Calculated properties

DFT-r2SCAN run on NaGa2Al2 (I4/mmm, No. 139) finished: formation enthalpy = -0.17 eV atom⁻¹
DFT-HSE06 run on GeBrCl (Pmm2) finished: calculated minimum direct band gap = 0.80 eV